Simulation summary

formula & space group & case & method & remark & result \\
\hline
ZrSi$_2$O$_6$ & C222, No. 21 & at p = 1.5 GPa & PBEsol & doubtful & hole mass (harmonic mean over directions) 1.925 m_e \\
CsHgAs$_3$O$_6$ & R3, No. 146 & - & r2SCAN & - & hole mass (harmonic mean over directions) 0.932 m_e \\
TiSi$_2$O$_6$ & C2, No. 5 & (100)-plane biaxial strain: -1% & PBEsol & - & hole mass (harmonic mean over directions) 2.804 m_e; energy relative to the unstrained cell 0.726 meV/atom; mean in-plane stress, positive in tension -0.428 GPa \\
Ag$_3$SiP$_7$ & P2$_1$/m, No. 11 & - & LDA & doubtful: the gap is so narrow that the bands may be inverted & hole mass (harmonic mean over directions) 0.503 m_e \\